trigonal GaBaLiF6 [P312] by PBE0@PBE → calculated VBM–CBM gap 9.13 eV